formula, symmetry, system, measured, functional, remark, result
As2 Ca1 Cd2 (11-20), #164, 8.7 Å thin film, -, HSE06, -, VBM depth below vacuum 4.52 eV
Ge1 Ni1 Si1 (110), #216, 5.9 Å thin film, -, LDA, -, E_vac − E_F 5.05 eV
Al2 As1 In1 P2, #156, -, -, PBEsol, -, minimum optical phonon frequency ω_min at the Γ point (imaginary modes negative) 57.89 cm⁻¹
S1 Se1 Sn2, #31, -, -, rVV10, -, theoretical largest energy gap near the Fermi level 0.742 eV; theoretical E_gap (HOMO-LUMO) 0.742 eV
ZnSiN2, R-3m, "(11-20) surface, 7.1 Å film", -, PBE, doubtful: the cell's symmetry or starting geometry may have kept it from a lower structure, surface formation energy 2.01 J/m²
Zr2AlN MAX phase, -, "aluminum-site indium, 1 of 8 replaced", -, PBE, -, lattice parameter a 3.259 Å; unit cell dimension c 14.48 Å; mean distance between the dopant and its 12 nearest neighbours 3.151 Å; ΔV/V (per-atom volumes) 0.899 %
CdZn2S3, I-4m2, "As substituting for S (next to 2 Cd and 2 Zn), 1 in 15", -, r²SCAN, -, lattice parameter a 3.894 Å; unit cell dimension c 17.05 Å; mean distance between the dopant and its 4 nearest neighbours 2.507 Å; ΔV/V (per-atom volumes) 0.856 %
sodium trivanadate (NaV3O8), #11, "neutral oxygen self-interstitial, 48-atom supercell, referenced to the pure elements", -, PW91, doubtful: it includes the strain energy of another functional's geometry, formation energy 0.97 eV
Hf1 Pt1 Se4, -, nanosheet, -, PBEsol, -, E_f -0.82 eV per atom
As2 Pd1 Pt1 Sr1 (110), #129, 4.4 Å thin film, -, PBE, -, E_vac − E_F 3.72 eV
cadmium chromium selenide (CdCr2Se4), #141, "chromium-site lead, 1 of 8 replaced", -, LDA, doubtful: it includes the strain energy of another functional's geometry, energy of substitution 0.73 eV
WMoS2Se2, Cm, "sheet, 2 layers", -, PBEsol, -, EA 4.06 eV
Hf5 N6 Zr1, #189, -, -, PBE, -, lattice parameter a 5.482 Å; unit cell dimension c 5.459 Å; density 12.48 g/cc; mean nearest-neighbour (NN) spacing 2.272 Å; minimum interatomic distance 2.267 Å
delta-GaSe, P63mc, "sheet, 3 layers", GaSe (phase not stated): electron affinity 3.35 eV, PBE+D3(BJ), -, EA 4.04 eV
B2 Co2 Fe1 Ni1, #42, -, -, PET-OMat-S (machine-learned potential), -, minimum optical phonon frequency ω_min at the Γ point (imaginary modes negative) 133.6 cm⁻¹
L12 LaSn3, Pm-3m, "neutral Sn vacancy, 32-atom cell, La-rich", -, PBE, doubtful: it includes the strain energy of another functional's geometry, formation energy -0.40 eV
Al2 B1 In1 P4 (11-20), #156, 9.4 Å thin film, -, PBE0@PBE, -, theoretical electronic band gap 2.37 eV
arsenopyrite (iron arsenic sulfide), -, -, -, r²SCAN, doubtful: it includes the strain energy of another functional's geometry, E_f -0.37 eV per atom
Ge1 Sb4 Sn1 Te8, #12, "neutral tellurium-on-antimony antisite (site 2 of 2), 42-atom supercell", -, r²SCAN+rVV10, -, theoretical E_gap (HOMO-LUMO) 0.000 eV
Si13 Sn1, #146, "neutral vacant silicon site (site 1 of 5), supercell size: 42 atoms, chemical potential limit: Si-rich", -, SevenNet-l3i5 (machine-learned potential), -, formation energy 1.38 eV
Al4 As3 P1, #38, "neutral vacant arsenic site (site 2 of 2), 32-atom supercell", -, PBEsol, "doubtful: the moment doesn't fit the electron count, so bands are partly filled on this k-mesh", theoretical largest energy gap near the Fermi level 0.677 eV; theoretical E_gap (HOMO-LUMO) 0.000 eV
Ge2Sb2Te5, Cm, "neutral Sb-on-Ge antisite (site 2 of 2), 36-atom cell", -, PBEsol, -, average outward relaxation of the first-neighbor shell around the defect 0.078 Å; maximum atomic displacement in the host lattice 0.164 Å
Pb4 S3 Te1, #221, -, -, PBEsol, doubtful: the cell and its end members may not have kept one structure, energy relative to the composition-weighted average of PbS and PbTe in their Fm-3m forms 72.56 meV per atom
C1 I1 Y1, #12, "nanosheet, layer number N = 1", -, PBE+D3(BJ), -, E_f -1.06 eV per atom